Calculated properties

| Compound | Space group | Case | Theory | Remark | Electron effective mass m* [mₑ] |
|---|---|---|---|---|---|
| HfTiSnSiO₈ | Pmmm, #47 | - | AM05 | - | 0.84 |
| TaVO₅ | P2₁/m, #11 | P = 4.5 GPa | r²SCAN | doubtful | 4.11 |